gaseous AgBr, name: silver monobromide by ωB97X-D3(BJ) -> d(Ag–Br) 2.406 Å